{"formula": "Ga3OTi5", "sg": "#193", "xc": "r2SCAN+Gutzwiller", "quasiparticle mass renormalisation m*/m_DFT within the Gutzwiller approximation (GA)": 1.09, "Gutzwiller rms local moment √⟨m_z²⟩ at the most magnetic site [μB]": 1.55}
{"formula": "V3In2C", "sg": "P4132", "case": "bands: pbesol", "xc": "PBEsol+Gutzwiller", "quasiparticle mass renormalisation m*/m_DFT within the Gutzwiller approximation (GA)": 1.15, "Sommerfeld constant per mole of formula units from the Gutzwiller method [mJ/(mol K²)]": 11.3, "Gutzwiller rms local moment √⟨m_z²⟩ at the most magnetic site [μB]": 1.77}
{"formula": "MnFeB3", "sg": "Cmcm", "case": "u: 7.0", "xc": "r2SCAN+Gutzwiller with U = 7 eV", "quasiparticle mass renormalisation m*/m_DFT within the Gutzwiller approximation (GA)": 1.22, "Gutzwiller rms local moment √⟨m_z²⟩ at the most magnetic site [μB]": 1.812}
{"formula": "C2Nb2Zr", "sg": "#15", "xc": "r2SCAN+Gutzwiller", "quasiparticle mass renormalisation m*/m_DFT within the Gutzwiller approximation (GA)": 1.02, "Sommerfeld constant per mole of formula units from the Gutzwiller method [mJ/(mol K²)]": 5.6, "Gutzwiller rms local moment √⟨m_z²⟩ at the most magnetic site [μB]": 1.657}
{"formula": "B6Mn5", "sg": "#65", "case": "u: 6.0", "xc": "r2SCAN+Gutzwiller with U = 6 eV", "quasiparticle mass renormalisation m*/m_DFT within the Gutzwiller approximation (GA)": 1.16}
{"formula": "GeTi3", "sg": "#82", "case": "u: 4.1", "xc": "r2SCAN+Gutzwiller with U = 4.1 eV", "quasiparticle mass renormalisation m*/m_DFT within the Gutzwiller approximation (GA)": 1.10, "Gutzwiller rms local moment √⟨m_z²⟩ at the most magnetic site [μB]": 1.58}